Computed values

We ran DFT (r2SCAN) on an O atom (bonded to 1 In, 1 Ga and 2 Zn at 1.89 to 2.25 Å) in a-InGaZnO4 cooled at a rate of 3 × 10¹² K/s (defect-free, melt-quenched sample 2) (remark: such values missed their lab check; a learned potential made the glass) and found that its quadrupole coupling C_Q of ¹⁷O is -1.88 MHz and its field-gradient asymmetry η is 0.18.

When an O atom (bonded to 3 Ga; 3.23 Å from the defect) at an O vacancy holding one H (charge +1; as H on metal; the missing O was bonded to 2 Ga and 1 Zn; nearest metals Ga at 1.8 Å, Zn at 2.2 Å, Ga at 2.8 Å, Ga at 3.1 Å and Ga at 3.3 Å) in amorphous oxide of Ga and Zn in the atomic ratio 2:1 is calculated with LAK on r2SCAN geometries (remark: such values missed their lab check; a learned potential made the glass), the quadrupole coupling C_Q of ¹⁷O is 5.39 MHz.